Simulation summary

Formula  Space group  Case  Method  Remark  Result
Cd7HgTe8  P3m1  -  DD-PBE0  -  theoretical E_gap 1.02 eV
TiNi2Pt2  C2/m  -  HSE  -  theoretical E_gap 0.00 eV
Na2HgSiS4  I-42m  -  r²SCAN  -  ΔEf -0.92 eV per atom
CuPd2In3  P-3m1  -  HSE12s  -  theoretical E_gap 0.00 eV
CsK2InCl4  P2/m  on the lattice of RbK2InCl4  HSE  -  average distance from each atom to its closest neighbor 3.164 angstrom; mean Cs-site bond distance (CN = 6) 3.356 angstrom
ordered CsSnCl2.5I0.5  Amm2  +2% biaxial strain in the (001) plane  GGA-PBEsol  -  lowest optical-branch frequency at the BZ center (negative for an imaginary mode) -71.03 cm-1
RhCuAs  F-43m  -  vdW-DF2  doubtful: it includes the strain energy of another functional's geometry  ΔEf 0.27 eV per atom
BeCd2O3  Imm2  -  GGA-PBEsol  -  lowest optical-branch frequency at the BZ center (negative for an imaginary mode) 64.52 cm-1
MgBi2O6  P-31m  -  DFT-LDA  -  atomic volume 12.7 Å3/atom
TiSiO4  I-4m2  -  PET-OMAD-S (machine-learned potential)  -  elastic-constant Debye temperature TD 441.0 K
Ta2ZrWC2  P3m1  -  MACE-MPA-0 (machine-learned potential)  -  arithmetic mean of the Voigt and Reuss shear moduli 78.09 GPa; polycrystalline Young's modulus (Hill) 208.6 GPa; elastic stiffness c11 366.3 GPa; elastic stiffness c12 133.3 GPa; elastic stiffness c13 134.4 GPa; elastic stiffness c33 369.4 GPa
KNaMgSiS4  I222  -  AM05  doubtful: it includes the strain energy of another functional's geometry  energy relative to the composition-weighted average of Na2MgSiS4 and K2MgSiS4 in their I-42m forms 7.248 meV/atom